Calculated properties

According to r2SCAN, TiMn2GaC2 (P63/mmc) has a mean atoms-in-molecules (AIM) basin volume for Ti of 7.7 Å3, a mean atoms-in-molecules (AIM) basin volume for Mn of 9.9 Å3, a mean atoms-in-molecules (AIM) basin volume for Ga of 17.0 Å3 and a mean atoms-in-molecules (AIM) basin volume for C of 10.6 Å3.